Calculated properties

r²SCAN gives Y<sub>3</sub>Rh<sub>2</sub>Sn intermetallic [P4/mmm, no. 123] a principal EFG component V<sub>zz</sub> at the Rh site of 2.40 ×10²¹ V/m², an EFG asymmetry parameter η at the Rh site of 0.00, a principal EFG component V<sub>zz</sub> at the Sn site of -17.2 ×10²¹ V/m² and an EFG asymmetry parameter η at the Sn site of 0.00.
r²SCAN predicts that Eu<sub>2</sub>In intermetallic [Pnma, no. 62] has an E<sub>form</sub> of -0.46 eV/atom.
r²SCAN gives Sc<sub>6</sub>Ag<sub>5</sub>In intermetallic [Cmmm, no. 65] an intraband plasma frequency of 3.67 eV, an rms band velocity at the Fermi level of 4.02 ×10⁵ m/s, a figure of merit ρ<sub>0λ</sub> of 15.5 ×10⁻¹⁶ Ω m², a lowest plasma frequency ω<sub>p</sub> of 3.52 eV, a ħω_p (max) of 3.79 eV and a ρλ product along the best axis of 14.5 ×10⁻¹⁶ Ω m².
r²SCAN gives the titanium selenide Ti<sub>2</sub>Se<sub>3</sub> [C2/c, no. 15] an average QTAIM charge of Ti of 1.60 e and an average QTAIM charge of Se of -1.06 e.
r²SCAN predicts that Zr<sub>3</sub>Ni<sub>2</sub>CuAl<sub>3</sub> intermetallic [P-62m, no. 189] has a principal EFG component V<sub>zz</sub> at the Al site of -1.07 ×10²¹ V/m², an EFG asymmetry parameter η at the Al site of 0.83, an unsigned quadrupole coupling constant (QCC) of Al of 3.79 MHz and a highest NQR transition frequency for Al of 1.03 MHz.
r²SCAN predicts that the yttrium manganese ruthenium carbide YMnRuC<sub>2</sub> [I-4m2, no. 119] has an average QTAIM charge of Y of 1.76 e, an average QTAIM charge of Mn of 0.83 e, an average QTAIM charge of Ru of 0.08 e and an average QTAIM charge of C of -1.33 e.
r2SCAN+rVV10 predicts that SrCa<sub>3</sub>Ni intermetallic [P-1, no. 2] has an elastic tensor component C<sub>45</sub> of 1.0 GPa, an elastic tensor component C<sub>46</sub> of -1.1 GPa and an elastic tensor component C<sub>56</sub> of -2.7 GPa.
r²SCAN gives LaPd<sub>4</sub>Ga<sub>8</sub> intermetallic [I4/mmm, no. 139] an interband ε<sub>2</sub> at 0.5 eV of 72, an interband ε<sub>2</sub> at 0.75 eV of 47, an interband ε<sub>2</sub> at 1 eV of 33, an interband ε<sub>2</sub> at 1.25 eV of 32, an interband ε<sub>2</sub> at 1.5 eV of 32 and an interband ε<sub>2</sub> at 2 eV of 27.